Computed values

We ran PBEsol0 on Pb2SnO4 (P4_2/mbc) ((100) biaxial strain, ε = +2.4%) and found that its calculated Eg is 3.74 eV.
We ran GFN1-xTB (tight binding) on hcp Cu (P6_3/mmc) (remark: without LO-TO splitting) and found that its highest optical phonon frequency at Γ is 149 cm-1.
We ran MACE-MPA-0 (machine-learned potential) on HfNb3O8 (R-3m) and found that its formation enthalpy is -2.74 eV atom⁻¹.
We ran PET-OMat-S (machine-learned potential) on NbSi5C6 (P3m1) and found that its bulk modulus B is 199 GPa.
We ran PBE on VNb3N4 (R-3m) (under an applied pressure of 4 GPa) and found that its volume is 10.2 Å^3/atom.
We ran MACE-MPA-0 (machine-learned potential) on Ge2ScSbTe5 (Cm) and found that its formation enthalpy is -0.39 eV atom⁻¹.
When Li2PbSi (P6_3/mmc) (under an applied pressure of 0.5 GPa) is calculated with PBEsol, the unit-cell parameter a is 4.824 angstrom, the unit cell dimension c is 8.486 angstrom, the volumetric mass density is 4.839 g/cm^3, the average nearest-neighbor distance is 2.778 angstrom, the shortest Si–neighbor distance in the first coordination shell is 2.785 angstrom and the maximum distance from Si to its first-shell neighbors is 3.111 angstrom.
When Zr4GeP7 (Pm) is calculated with PET-MAD-S 1.6 (machine-learned potential), the volume is 17.1 Å^3/atom.